DFT (r2SCAN) predicts that ThCuAsO (P4/nmm, #129) has a Wulff shape elongation of 1, a particle flatness (Wulff model) of 1.15, a dominant facet family's share of the equilibrium crystal shape (ECS) area of 72 %, an area-weighted mean surface energy from the Wulff construction of 1.10 J/m2, a formation energy of a 5 nm nanoparticle of -1.959 eV/atom and a degree of sphericity of the equilibrium crystal habit of 0.90. DFT (r2SCAN) predicts that GdHTe (P-6m2, #187) has a Wulff shape elongation of 1.03, a particle flatness (Wulff model) of 1, an area-weighted mean surface energy from the Wulff construction of 0.79 J/m2, a formation energy of a 5 nm nanoparticle of -1.206 eV/atom, a degree of sphericity of the equilibrium crystal habit of 0.93 and an area fraction of {0001} facets in the Wulff shape of 1 %. r²SCAN+rVV10 gives EuScSb (I4/mmm) a Wulff shape elongation of 1, a particle flatness (Wulff model) of 1.41, an area-weighted mean surface energy from the Wulff construction of 0.83 J/m2 and a formation energy of a 5 nm nanoparticle of -0.844 eV/atom. DFT (r2SCAN) predicts that NdNi2As2 (I4/mmm, #139) has a Wulff shape elongation of 1, a particle flatness (Wulff model) of 1.65, a dominant facet family's share of the equilibrium crystal shape (ECS) area of 90 %, an area-weighted mean surface energy from the Wulff construction of 0.75 J/m2, a formation energy of a 5 nm nanoparticle of -0.753 eV/atom and a degree of sphericity of the equilibrium crystal habit of 0.83. DFT (r2SCAN) predicts that Li8HfO6 (R-3) has a Wulff shape elongation of 1, a particle flatness (Wulff model) of 1.55, a dominant facet family's share of the equilibrium crystal shape (ECS) area of 52 %, an area-weighted mean surface energy from the Wulff construction of 0.83 J/m2, a formation energy of a 5 nm nanoparticle of -2.339 eV/atom and a degree of sphericity of the equilibrium crystal habit of 0.85. DFT (r2SCAN) gives PdPtF6 (R-3, #148) a Wulff shape elongation of 1.15, a particle flatness (Wulff model) of 1, a dominant facet family's share of the equilibrium crystal shape (ECS) area of 99 %, an area-weighted mean surface energy from the Wulff construction of 0.45 J/m2, a formation energy of a 5 nm nanoparticle of -1.469 eV/atom and a degree of sphericity of the equilibrium crystal habit of 0.81.